Simulation summary

We ran DFT (PBEsol) on BaNi2P2 (I4/mmm) (at 1.5 GPa) and found that its mean atomic volume is 17.3 Å³ per atom.
We ran rev-vdW-DF2 on Ba2AgAu4Sb3 (P-4m2) and found that its mean atomic volume is 26.7 Å³ per atom.
When KClF6 (R-3) is calculated with r2SCAN meta-GGA (remark: doubtful: two programs disagree under PBEsol), the mean atomic volume is 14.1 Å³ per atom.
We ran PET-OMat-S (machine-learned potential) on NaAgGa2Te4 (I-4) (ε_biax = -2.25% in the (001) plane) and found that its mean atomic volume is 33.1 Å³ per atom.